First-principles data

Q: What does r²SCAN give for CuNa2SbS4 (I-4)?
A: The formation energy is -0.71 eV per atom.

Q: What does r²SCAN give for MgTaNbO6 (P-421m)?
A: The volume is 11.4 Å³ per atom.

Q: What does r²SCAN give for the orthorhombic Mn2B(130) surface?
A: The work function is 4.81 eV.

Task: estimate the r²SCAN result for the Pt2NiSc3(01-14) surface (P-3m1) (nonmagnetic calculation).
Answer: surface energy 1.51 J/m²